Calculated properties

Crystal, Case, Method, Remark, log10 of the rate constant of the forward reaction in s⁻¹ at 200 °C, log10 of the rate constant of the forward reaction in s⁻¹ at 300 °C, log10 of the rate constant of the forward reaction in s⁻¹ at 400 °C
dissociation of adsorbed (CH3)3CNH2 into adsorbed (CH3)3CNH and H on PF3-precovered Mo(110) (3.6 PF3 per nm²), supercell area of 1.12 nm², harmonic transition-state theory on RPBE//rev-vdW-DF2, "may be too fast, as any rise to the separated fragments isn't counted", 2.6, 4.4, 5.6